DFT results

## Pd3PtGe2 in C2/c, monoclinic, (001) facet, film thickness 3.8 Å
PBEsol results
calculated band gap: 0.0 eV